Simulation summary

## LaNiCuGa (space group R3m)
DFT (r2SCAN) results
ε_1 at 633 nm: -5.5
absorptive part ε_2 of the complex permittivity for 633 nm light: 15

## Ca2IrPd3As4 (space group P-4m2)
DFT (r2SCAN) results
ε_1 at 633 nm: -7.5
absorptive part ε_2 of the complex permittivity for 633 nm light: 12